Computed values

At the r2SCAN+rVV10 level, the band of the torsion of OH bonded to Si (mixed with the Si-O stretch of OH bonded to Hf and Si; one mode per cell) at the reacting site after the step O-HfCl2(OH)* + H2O → O-HfCl(OH)2* + HCl (earlier: HfCl4 binds at O-H and loses Cl as HCl, then H2O replaces the grafted group's Cl with OH, releasing HCl) on alpha-cristobalite SiO2 (101) surface carrying 4.9 × 10¹⁴ single silanols/cm² (computational cell 1.6 nm² in area) (remark: not checked against measurements; the product may have lower forms) shows an infrared intensity per cell for polarization perpendicular to the surface of 22 km/mol.
At the PBEsol level, the band of the bend of SiH bonded to three Si (4 modes per cell) beside the reacting site before the step SiH3CH3(g) → SiH3* + CH3* (at two bonded surface atoms (bare Si and bare Si)) on otherwise H-terminated Si(110) (computational cell 1.3 nm² in area) (remark: not checked against measurements; rough, from few k-points) shows an infrared intensity per cell, sum of the two in-plane polarizations of 1100 km/mol.